Formula; System; Theory; Remark; Mean Born dynamical charge of titanium in the a direction [e]; Mean Ti BEC along b [e]; Average dynamical effective charge of titanium in the c direction [e]; Mean Born dynamical charge of antimony in the a direction [e]; Mean Sb BEC along b [e]; Average dynamical effective charge of antimony in the c direction [e]
rutile TiO2 with 1 Mg for Ti and 2 Sb for Ti in 16 formula units; lowest arrangement found, stress-free, space group Cm, the ideal rutile cell's axes a ≤ b; PBEsol on r²SCAN+rVV10 geometries; "not checked against measurements; the rutile cell can't hold a distortion that may lower it; its symmetry isn't settled"; 5.90; 5.90; 7.39; 5.70; 5.70; 5.32